PBEsol gives In on the Al site (InAl) in Y$_4$AlS$_3$ (Cmmm) (sublattice concentration 1/4) a density of states within about 0.4 eV of the Fermi level of 0.391 states/eV per atom.
SevenNet-l3i5 (machine-learned potential) gives Zr$_4$Ir$_3$Co (Pm) a volume of 18.1 Å³ per atom.
HSE06 predicts that La$_8$AgCu$_2$(110) (C2/m) (14.9 Å thick film) has a work function of 2.68 eV.
vdW-DF3-opt2 predicts that ordered Hf$_{0.5}$Zr$_{1.5}$N (Amm2) has a density of states within about 0.4 eV of the Fermi level of 0.508 states/eV per atom.
HSE06 predicts that Sr$_2$Bi$_2$O$_2$Te$_3$ (C2/m) has a calculated widest gap near the Fermi level of 1.338 eV and a calculated gap between filled and empty levels of 1.338 eV.
SCAN+rVV10 predicts that ZrCuSn(11-20) (P-6m2) (8.8 Å thick film) has a work function of 4.34 eV.
MACE-MPA-0 (machine-learned potential) gives MnCu$_3$Al$_6$ (P3m1) a lowest optical phonon at the zone centre (negative if imaginary) of 85.19 cm⁻¹.
AM05 predicts that Ti$_4$N (Cmmm) has a density of states within about 0.4 eV of the Fermi level of 0.930 states/eV per atom.